Calculated properties

compound & space group & system & functional & three-dimensional migration energy [eV] \\
\hline
rhombohedral LiTaO3 (lithium tantalate) & R3c, No. 161 & interstitial platinum (Pt(i)) diffusion, rhombohedral, charge state +2 & DFT-r2SCAN & 1.43 \\